Within HSE06+D3, SnI4 (tin(IV) iodide) (space group P-43m) is found to have a mass density of 3.873 g/cm³, a mean nearest-neighbour distance of 2.672 Å, a length of lattice vector a of 6.452 Å and an average distance from the I site to the atoms in its nearest-neighbour shell of 2.672 Å. In experiments on SnI4 (Pa-3), the density is 4.46 g/cm³ (288 to 298 K).

Ca2CuO3 (dicalcium cuprate) (space group Immm) (uniaxial strain ε = +1.5% along [001]) was studied in DFT-PBEsol, where its lowest zone-center optical phonon frequency (negative if imaginary) equals 160.1 cm-1.